SiMe2(NMe2)2 adsorbed on TiN(111), with a full layer of O in the places of the next N, undissociated, 1.08 molecules/nm² by rev-vdW-DF2 (remark: an idealized termination; a bond of the surface opens) -> shortest bond from adsorbate N to surface Ti 2.29 Å
thermal ALD of Al<sub>3</sub>Sc on Al/Sc-terminated Al<sub>3</sub>Sc(111) using ScI<sub>3</sub> and then Al(CH<sub>3</sub>)<sub>3</sub>, doses: 10 Pa for 2 s then 100 Pa for 10 s, with 5 s purges by a mean-field microkinetic model on optB88-vdW//rev-vdW-DF2 (worse than guessing on published processes) (remark: this model missed its lab check; saturation is unsure, as dense layers rebuild the surface; no growth of Al3Sc, with solid C favoured; that may be false, as this functional puts deposition too far uphill) -> net Al growth per cycle (200 °C) 0.00 atoms/nm², net Sc growth per cycle (200 °C) 0.00 atoms/nm²
gas-phase reaction Zr(NH2)(OMe)3 → Zr(NH2)(OMe)2 + OMe by a collision-limit estimate on PBE0-D3(BJ) (remark: not checked against measurements) -> log10 of an upper bound on the high-pressure rate constant in s⁻¹ (200 °C) -30.1, log10 of an upper bound on the high-pressure rate constant in s⁻¹ (300 °C) -21.5, log10 of an upper bound on the high-pressure rate constant in s⁻¹ (400 °C) -15.4
otherwise H-covered Si(110), band of the Ge-H stretch of GeH bonded to Si (one mode per cell) at the reacting site after the step GeH3* → GeH* + H2(g) (at two bonded surface atoms (Si-GeH3 and Si-H)), 1.3 nm² cell by r2SCAN+rVV10 (remark: the product may have lower forms) -> mean length of the stretching bonds 1.578 Å, Cartesian force constant between the bond's two atoms (along the bond) 13.2 eV/Å²
4H-SiC [P63mc], B on Si's site next to interstitial H, 4H polytype, charge -1, spin 1/2, on the hexagonal site of Si, about C3v symmetry, nucleus: C with 4 Si at 1.88 to 1.91 Å, 4.33 Å from the atom with the most spin, mean of 3 alike by HSE06 -> principal ¹³C hyperfine value (smallest in size) 26.8 MHz, principal ¹³C hyperfine value (middle in size) 26.9 MHz, principal ¹³C hyperfine value (largest in size) 31.0 MHz, core-polarization part of the isotropic ¹³C hyperfine coupling -0.88 MHz
the gas-phase reaction Cu(iPrCp) → Cu + iPrCp by a collision-limit estimate on ωB97M-V//PBE0-D3(BJ) (remark: not checked against measurements) -> log10 of an upper bound on the high-pressure rate constant in s⁻¹ (200 °C) -7.6, log10 of an upper bound on the high-pressure rate constant in s⁻¹ (300 °C) -3.3, log10 of an upper bound on the high-pressure rate constant in s⁻¹ (400 °C) -0.3
gaseous SiHCl2SiHF2 by ωB97X-D3(BJ) -> dipole moment 0.33 D
amorphous In-Ga-Zn oxide (In:Ga:Zn = 2:2:1), Zn atom (bonded to 5 O; 3.62 Å from the defect) at interstitial H (charge +1; as a hydroxyl; nearest metals Ga at 2.5 Å, Zn at 2.6 Å, In at 2.8 Å, In at 2.8 Å and In at 3.0 Å) by LAK on r2SCAN geometries (remark: such values missed their lab check; a learned potential made the glass) -> quadrupole coupling C_Q of ⁶⁷Zn 18.2 MHz
Ir₂ZnB₂ [#139], geometry optimized at the r²SCAN level by HSE06 -> ballistic conductance per area (across the (001) plane) 0.0664 ×10¹⁵ S/m², ballistic conductance per area (across the (100) plane) 0.204 ×10¹⁵ S/m², ballistic conductance per area (across the (110) plane) 0.211 ×10¹⁵ S/m², ballistic conductance per area (across the (101) plane) 0.198 ×10¹⁵ S/m², ballistic conductance per area (across the (111) plane) 0.209 ×10¹⁵ S/m²
HfGa2-type TiAl<sub>2</sub>, at the r2SCAN equilibrium geometry by LAK -> product ρλ of resistivity and mean free path (constant mean free path, along a) 17.0 ×10⁻¹⁶ Ω m², product ρλ of resistivity and mean free path (constant mean free path, along c) 37.0 ×10⁻¹⁶ Ω m², product ρλ of resistivity and mean free path (constant mean free path, from the conductivity's mean over directions) 20.8 ×10⁻¹⁶ Ω m²
the gas-phase dissociation MgCp2⁻ → MgCp⁻ + Cp by ωB97M-V//ωB97X-D3(BJ) (remark: not checked against measurements; the ion is at best metastable) -> dissociation energy at 0 K 2.06 eV
non-crystalline In-Ga oxide of metal composition In:Ga = 1:5, O atom (bonded to 1 In and 2 Ga; 3.50 Å from the defect) at interstitial H (charge -1; as H on metal; nearest metals Ga at 1.7 Å, Ga at 1.8 Å, Ga at 2.3 Å, Ga at 2.8 Å and In at 3.3 Å) by LAK on r2SCAN geometries (remark: such values missed their lab check; a learned potential made the glass; usually not the lowest form at this charge) -> quadrupole coupling C_Q of ¹⁷O 5.21 MHz
aluminum interstitial in amorphous Ti<sub>38</sub>B<sub>25</sub>N<sub>37</sub>, relaxed from the largest voids, site-averaged by r²SCAN (remark: a learned potential made the glass) -> Bader charge of Al (at rest) 2.27 e, Bader volume of Al (at rest) 5.0 Å³, magnetic moment of Al (at rest) 0.0 μB, distance from Al to its nearest atom (at rest) 1.91 Å
bare copper(111), reaction Hf(NO3)4 → HfN4O12* (with its ring open) at a full inhibitor layer of butanethiol (bound by BuSH → C4H9S* + ½ H2; 6.1 per nm²), less one molecule per cell,, in-plane cell area 1.48 nm² by rev-vdW-DF2//r2SCAN+rVV10 (remark: not checked against measurements; the inhibitors move aside, over an unknown barrier) -> reaction energy (from the separated reactants to the adsorbed products) -0.27 eV
gas-phase cleavage of the parent ion GeHBr<sub>2</sub>⁺ into the fragment ion GeBr<sub>2</sub>⁺ and atomic H by ωB97M-V//ωB97X-D3(BJ) (remark: not checked against measurements) -> dissociation energy at 0 K 3.01 eV
amorphous form of InGaZnO<sub>4</sub>, O atom (bonded to 3 In and 1 Zn; 2.67 Å from the defect) at an O vacancy (charge 0; the missing O was bonded to 2 In, 1 Ga and 1 Zn; nearest metals In at 2.1 Å, Zn at 2.2 Å, In at 2.3 Å, Ga at 2.4 Å and Zn at 3.3 Å) by r²SCAN (remark: such values missed their lab check; a learned potential made the glass) -> quadrupole coupling C_Q of ¹⁷O -1.53 MHz, field-gradient asymmetry η 0.47
zincblende Ge<sub>0.5</sub>Si<sub>0.5</sub>, interstitial N, ordered host, 1×10²⁰ defects per cm³ in charge state -1, excluding free-carrier scattering by r2SCAN + T-matrix and Boltzmann transport (remark: this method missed its lab check on dopants that give free carriers; the real, disordered material conducts heat much less well) -> lattice thermal conductivity at 200 K 72.0 W/(m K), lattice thermal conductivity at 400 K 42.0 W/(m K), lattice thermal conductivity at 600 K 31.5 W/(m K)
the gas-phase dissociative ionization e⁻ + WOCl4(NCMe) → WOCl4 + MeCN⁺ + 2 e⁻, NCMe: acetonitrile by PBE0-D3(BJ)//ωB97X-D3(BJ) (remark: not checked against measurements) -> thermochemical threshold energy at 0 K 12.47 eV
enargite-type Cu<sub>3</sub>SbS<sub>4</sub>, r2SCAN-relaxed structure, c < b < a by r2SCAN + Boltzmann transport with a constant relaxation time (remark: this method missed its lab check on Hall coefficients for a constant mean free path; its Fermi surface is small, so slight doping could change this greatly; it has a gap, or nearly one, in some functional, so may be no metal) -> ordinary weak-field Hall coefficient at 295 K (negative if electron-like) (field along a) -3800 ×10⁻¹⁰ m³/C, ordinary weak-field Hall coefficient at 295 K (negative if electron-like) (field along b) -3340 ×10⁻¹⁰ m³/C, ordinary weak-field Hall coefficient at 295 K (negative if electron-like) (field along c) -3880 ×10⁻¹⁰ m³/C, ordinary weak-field Hall coefficient at 295 K (negative if electron-like) (averaged over directions) -3670 ×10⁻¹⁰ m³/C
gas-phase reaction MoOF4 + cyclo[CH2SiH2CH2SiH2] → MoO(CH2SiH2CH2SiH2F)F3, second reactant: a molecular model of a carbosilane ring of two Si; surface modeled: a low-k organosilicate by CCSD(T)//ωB97X-D3(BJ) (ωB97X-V for some structures) (remark: not checked against measurements; its basis overbinds saddles with such heavy atoms, so the barrier is probably too low) -> activation enthalpy at 298 K (from separated reactants, singlet path) 76.9 kJ/mol
polar o-phase (Pca21) HfO<sub>2</sub> (101) film with 8 layers of metal ions and vacuum on both sides, polar direction c, 36 Å² surface cell with 1 H⁺ attached to the negative face and 1 OH⁻ to the positive face by r2SCAN+rVV10 (remark: not checked against measurements) -> mean bond length in cation layer 7 (counted from the polarization's positive face) 2.124 Å, mean bond length in cation layer 8 (counted from the polarization's positive face) 2.065 Å
SiH<sub>3</sub>I adsorbate on the Si termination of TiSi(210) (axis convention b < c < a) by detailed balance with unit sticking on RPBE//rev-vdW-DF2 (remark: the same calculation in rev-vdW-DF2 missed its lab check on binding energies) -> log10 of the desorption rate constant in s⁻¹ (200 °C) 9.2, log10 of the desorption rate constant in s⁻¹ (300 °C) 10.5, log10 of the desorption rate constant in s⁻¹ (400 °C) 11.4
one Sb atom on free-standing monolayer 1H-WSe2 with a vacancy of one W and three of its Se neighbours (cut from the upper face), where it lands from above by r2SCAN+rVV10 (remark: this method missed its lab check) -> height above the sheet's mid-plane 1.73 Å
the second transition state in the aqueous cleavage of the In-Sb bond of In(OH)2(H2O)-SbH2 (a cluster model of InSb) by HCl, 3 further explicit waters, etchant at 1 mol/L, its parts already together, a path on which the metal first binds the new group; at this point: 3 H transfers by B3LYP-D4/C-PCM -> In-Sb distance (bond to the leaving group) 2.776 Å, magnitude of the imaginary frequency 721 cm-1
gas-phase dissociative ionization e⁻ + ZnCl(OtBu) → Zn(OtBu)⁺ + Cl + 2 e⁻ by PBE0-D3(BJ)//ωB97X-D3(BJ) (remark: not checked against measurements) -> thermochemical threshold energy at 0 K 12.41 eV
gas-phase ion-pair formation e⁻ + Me-amd → CH3NC(CH3)N⁺ (rearranged) + CH3⁻ + e⁻, parent molecule: the neutral radical of the N,N'-dimethylacetamidinato ligand by r2SCAN-D4//ωB97X-D3(BJ) (remark: not checked against measurements) -> thermochemical threshold energy at 0 K 9.64 eV
the reaction Ru(CH2CHCH2)2(cod)(g) + 3/2 (CH3)3CNH2(g) → Ru(s) + 37/6 CH3CHCH2(g) + 3/2 HCN(g), cod: 1,5-cyclooctadiene by ωB97M(2) with measured sublimation enthalpies (remark: the same calculation in ωB97M-V missed its lab check) -> reaction enthalpy at 298 K 3.55 eV
polar orthorhombic Hf<sub>0.5</sub>Zr<sub>0.5</sub>O<sub>2</sub> with Ge substituting for 6.25% of the cations, on a (111) polar-phase template at +1% epitaxial strain, in its own energetically favored orientation, one Hf<sub>15</sub>Zr<sub>15</sub>Ge<sub>2</sub>O<sub>64</sub> quasirandom configuration by r2SCAN+rVV10 (remark: not checked against measurements) -> energy relative to the polar Pca21 film 0.0 meV per formula unit
a-In–Ga–Zn–O with cation ratio In:Ga:Zn = 1:1:2, Ga atom (bonded to 4 O at 1.82 to 1.90 Å), undefected host, quenched structure no. 4 by r2SCAN with semicore states (remark: such values missed their lab check; a learned potential made the glass) -> quadrupole coupling C_Q of ⁷¹Ga 22.4 MHz
rearranged bare β-Ga<sub>2</sub>O<sub>3</sub>(010) after hydrogen adsorption to a coverage of 20.4 nm⁻², removal of one surface atom as H2O(g), 1.37 nm² slab cell by HSE06//r2SCAN+rVV10 (remark: not checked against measurements; a rebuilt layer, which a real surface needn't reach; an upper bound) -> removal energy (at the easiest site found, with any ligands taken from the surface) 0.47 eV
hydrogenated amorphous silicon nitride (SiN:H) with 20% H (modelled as Si44N62H26), one CH4 molecule, at one cell's bottleneck, in a ring of 6 Si and 6 N atoms, centred 0.89 Å from the nearest atom of the undisturbed glass, closest contact H to N 1.86 Å, at the transition state by r2SCAN+rVV10 (remark: the glass is a bond-switching model) -> harmonic wavenumber of the guest with the glass held still (7th highest mode) 1340 cm-1, harmonic wavenumber of the guest with the glass held still (8th highest mode) 1300 cm-1, harmonic wavenumber of the guest with the glass held still (9th highest mode) 1160 cm-1, harmonic wavenumber of the guest with the glass held still (10th highest mode) 620 cm-1, harmonic wavenumber of the guest with the glass held still (11th highest mode) 580 cm-1, harmonic wavenumber of the guest with the glass held still (12th highest mode) 490 cm-1
amorphous In-Ga-Zn oxide (In:Ga:Zn = 1:3:2), O atom (bonded to 2 Ga and 1 Zn at 1.83 to 1.98 Å), defect-free, quenched sample 1 by HSE06 on r2SCAN geometries (remark: such values missed their lab check; a learned potential made the glass) -> quadrupole coupling C_Q of ¹⁷O 5.70 MHz